Compound & Symmetry & System & Functional & Remark & Result \\
\hline
Y2SrO4 & Cmcm & - & r²SCAN & - & centre of the most intense infrared absorption band 252 cm^-1; integrated intensity of the strongest infrared absorption band 1825 km/mol; total IR intensity 5775 km/mol; highest LO frequency of the IR-active modes 615 cm^-1 \\
Na3VO4·3H2O & R3 & at 300 kelvin & r²SCAN & - & third-order force as a percentage of the second-order force for classical thermal displacements 20; percentage share of four-phonon interactions in the scattering of heat-conducting phonons 14; 100 × κC/(κP + κC) 32 \\
SrSe3 & P-421m & - & r²SCAN and r²SCAN+rVV10 & - & highest LO frequency of the IR-active modes 252 cm^-1 \\
K2PtCl6-type TiRb2Cl6 & - & - & r²SCAN+rVV10 & - & one-dimensional rms displacement of Rb atoms at 298 K 0.165 Å; one-dimensional rms displacement of Ti atoms at 298 K 0.132 Å; one-dimensional rms displacement of Cl atoms at 298 K 0.157 Å \\
SiBiP & P3m1 & - & r²SCAN+rVV10 & has imaginary modes & lowest phonon frequency ω_min (imaginary shown as negative) -40 cm^-1; highest phonon frequency ω_max 493 cm^-1 \\
PbZnYb & P63mc & - & r²SCAN & - & volume 24.1 Å³ per atom \\
FeTb2C4 & Ibam & - & r²SCAN & - & one-dimensional rms displacement of Tb atoms at 0 K 0.031 Å; one-dimensional rms displacement of Fe atoms at 0 K 0.038 Å; one-dimensional rms displacement of C atoms at 0 K 0.055 Å \\
Nd3S2Br5 & Pnma & - & r²SCAN+rVV10 and r²SCAN & - & centre of the most intense infrared absorption band 238 cm^-1; integrated intensity of the strongest infrared absorption band 645 km/mol; total IR intensity 2594 km/mol; highest LO frequency of the IR-active modes 325 cm^-1 \\